Simulation summary

At the EAM (force field) level, the (100) face of MoW (C2/m, #12) (slab thickness = 13.3 Å) shows a surface energy of 2.4 J/m².
According to DFT-PBE, the (0001) face of hcp hafnium (slab thickness = 17.7 Å) has a surface energy of 1.7 J/m².
According to DFT-PBEsol, the (001) face of pyrite-type palladium diantimonide (slab thickness = 9.7 Å) has a surface energy of 0.7 J/m².
According to DFT-PBE, the (001) face of B27 titanium monosilicide (slab thickness = 9.8 Å) (remark: doubtful: it includes the strain energy of another functional's geometry) has a surface energy of 2.4 J/m².
At the DFT (LDA) level, the (100) surface of Co2ZrSi2 (I4/mmm) (3.7 Å film) (remark: doubtful: it includes the strain energy of another functional's geometry) shows a surface energy of 2.7 J/m².
At the EAM (force field) level, the (010) face of Cu₅PtCo (Cm, #8) (slab thickness = 3.9 Å) shows a surface energy of 2.2 J/m².
According to PET-OMat-S (machine-learned potential), the (311) face of body-centered cubic molybdenum (slab thickness = 6.6 Å) has a surface energy of 3.1 J/m². When Mo (bcc, Im-3m) is measured, the mean surface energy is 2.2 J/m².
According to DFT (r2SCAN), the (010) surface of wolframite-type ScTaO4 (P2/c) (17.0 Å film) has a surface energy of 1.0 J/m².
According to PBEsol+D3(BJ), the (112̄0) face of Al₂PAs (R3m, #160) (slab thickness = 17.7 Å) (remark: doubtful: it includes the strain energy of another functional's geometry) has a surface energy of 1.1 J/m².
At the DFT-PBEsol level, the (010) face of NiTiGe (Pnma, #62) (slab thickness = 5.6 Å) shows a surface energy of 2.5 J/m².
At the DFT-PBEsol level, the (010) surface of Ag2CuSn (P21/m) (4.5 Å film) shows a surface energy of 0.9 J/m².
At the PET-OMAD-S (machine-learned potential) level, the (110) surface of half-Heusler TiPtGe (F-43m) (4.2 Å film) shows a surface energy of 1.9 J/m².
At the DFT (LDA) level, the (110) face of GeSiO₄ (I4₁md, #109) (slab thickness = 8.6 Å) (remark: doubtful: it includes the strain energy of another functional's geometry) shows a surface energy of 1.4 J/m².
At the DFT (r2SCAN) level, the (110) face of MoTiN (I4₁md, #109) (slab thickness = 5.9 Å) (remark: doubtful: it includes the strain energy of another functional's geometry) shows a surface energy of 2.9 J/m².
According to DFT (LDA), the (111) face of cobalt (Co) (Fm3̄m, #225) (slab thickness = 16.2 Å) (remark: doubtful: it includes the strain energy of another functional's geometry) has a surface energy of 2.6 J/m². Measurements on Co (Fm-3m) find a mean surface energy of 2.282 J/m² (high temperature, near melting point).
At the DFT-PBEsol level, the (010) face of Sn₂Ge₄Se₃Te₃ (Cm, #8) (slab thickness = 6.3 Å) shows a surface energy of 0.4 J/m².
According to DFT-PBEsol, the (100) face of orthorhombic magnesium metasilicate perovskite (slab thickness = 7.4 Å) has a surface energy of 1.6 J/m².
At the PET-OMat-S (machine-learned potential) level, the (112̄0) face of Al₆Cu₂AgCo (P3m1, #156) (slab thickness = 6.2 Å) shows a surface energy of 1.2 J/m².
According to DFT-PBEsol, the (110) face of NbTiGe₄ (F222, #22) (slab thickness = 8.6 Å) has a surface energy of 2.0 J/m².
At the WC level, the (010) surface of Nb2AsP (Pc) (9.6 Å film) (remark: doubtful: it includes the strain energy of another functional's geometry) shows a surface energy of 2.2 J/m².
At the DFT (r2SCAN) level, the (100) face of Sn₅Li₂ (P4/mbm, #127) (slab thickness = 5.1 Å) (remark: doubtful: it includes the strain energy of another functional's geometry) shows a surface energy of 0.5 J/m².
According to PET-OMAD-S (machine-learned potential), the (100) surface of InAl2As2Sb (Imm2) (4.2 Å film) has a surface energy of 0.5 J/m².
At the DFT-PBEsol level, the (010) face of AuLa (Cmcm, #63) (slab thickness = 22.7 Å) shows a surface energy of 0.8 J/m².
According to WC, the (101̄0) face of wurtzite indium antimonide (slab thickness = 16.2 Å) (remark: doubtful: it includes the strain energy of another functional's geometry) has a surface energy of 0.4 J/m².
At the DFT-PBEsol level, the (110) face of rocksalt potassium fluoride (slab thickness = 20.6 Å) shows a surface energy of 0.4 J/m².
According to DFT-PBE, the (11-20) surface of wurtzite InN (P63mc) (5.4 Å film) has a surface energy of 1.3 J/m².
At the DFT (r2SCAN) level, the (001) face of C49 titanium disilicide (Cmcm, #63) (slab thickness = 7.1 Å) (remark: doubtful: it includes the strain energy of another functional's geometry) shows a surface energy of 1.7 J/m².
According to DFT-PBEsol, the (0001) face of corundum-type indium oxide (R3̄c, #167) (slab thickness = 7.4 Å) has a surface energy of 1.2 J/m².
At the DFT-PBEsol level, the (110) face of tetragonal calcium carbide (slab thickness = 8.1 Å) shows a surface energy of 0.4 J/m².
According to MACE-MPA-0 (machine-learned potential), the (100) face of Ta₂Se (P4/nmm, #129) (slab thickness = 6.7 Å) has a surface energy of 1.7 J/m².
According to DFT-PBEsol, the (112̄0) face of NbTiC₂ (R3̄m, #166) (slab thickness = 4.6 Å) has a surface energy of 3.8 J/m².
At the PBE+D3 level, the (001) face of tin disulfide (SnS₂) (Fd3̄m, #227) (slab thickness = 7.8 Å) (remark: doubtful: it includes the strain energy of another functional's geometry) shows a surface energy of 0.5 J/m².